Simulation summary

With PBEsol, we obtain for CoNiSi₂Ge₂ in R3̄m (2:2 superlattice) a volume of 13.7 Å³ per atom.

Calculations on PdPtBiSn in P3m1 (3:3 superlattice) with PET-OMAD-S (machine-learned potential) yield a volume of 21.1 Å³ per atom.